Computed values

Formula & Symmetry & System & Theory & Remark & Result \\
\hline
LiAg₂PS₄ & I4̄2m & self-localized hole & DFT (r2SCAN) & no self-trapped carrier was found & trapping energy 0.00 eV \\
BaYAgSe₃ & Cmcm & N_Se defect, site 4c at 0 0.08 0.25 & r2SCAN+rVV10 with HSE06 band edges & - & transition level above valence band (0/-1) 0.03 eV; transition level below conduction band (0/-1) 2.04 eV \\
hexagonal La2O3 & P-3m1 & Ge on La's site next to Zr on La's site & PBE0 & Ge_La–Zr_La(0) has rearranged away from the named sites; the host may rearrange around Ge_La–Zr_La(0) & binding energy (positive if they attract) (Ge_La(-1) + Zr_La(+1) → Ge_La–Zr_La(0)) 0.54 eV \\
Zn3Mo2O9 & P21/m & Ce on Zn's site, site 2a at 0 0 0 & r2SCAN with HSE06 band edges & - & transition level above valence band (+2/+1) 2.17 eV; transition level below conduction band (+2/+1) 2.32 eV \\
AlPS₄ & P4̄2c & Cl_S defect, in the growth that favours it most & r2SCAN+rVV10 with HSE06 band edges & - & formation energy with Fermi level in mid gap 1.35 eV \\
Dy₃Fe₂Si₃ & Cmcm & (010) surface plane, outermost layer 2 Dy, subsurface 2 Si & DFT (r2SCAN) & - & work function 2.73 eV \\
CdₓSn₁₋ₓS (x = 0.875) & P6₃mc & random solid solution & r2SCAN+rVV10 & The cell didn't keep the structure that is given, since its atoms moved up to 1.8 Å from their sites, so its values are those of a distorted form & volume 25.3 Å³ per atom \\
Cs3Cr2Br9 & P63/mmc & (10-11) surface, ending in Br over Cs & r2SCAN+U+rVV10 & - & surface energy 0.24 J/m² \\
Nb4CoP & P4/mcc & (001) surface, ending in half a plane of CoP over 4 Nb & DFT (r2SCAN) & - & tensile surface stress averaged over directions 1.9 N/m \\
hexagonal Fe₃Sn & - & (101̄1) surface plane, outermost layer 2 Fe, subsurface Sn & DFT (r2SCAN) & - & outer atoms move out from slab middle (Fe) -0.27 Å \\
Zn2SnSiP4 & I-4 & Sn vacancy & r2SCAN with HSE06 band edges & further charges may be stable & transition level above valence band (+2/+1) 0.50 eV; transition level below conduction band (+2/+1) 1.45 eV; transition level above valence band (+1/0) 0.85 eV; transition level below conduction band (+1/0) 1.09 eV; transition level above valence band (0/-3) 1.58 eV; transition level below conduction band (0/-3) 0.37 eV \\
TlCu2S2 & I4/mmm & - & DFT (r2SCAN) & - & nearest neighbours (Cu–S) 2.33 Å; nearest neighbours (Tl–S) 3.34 Å \\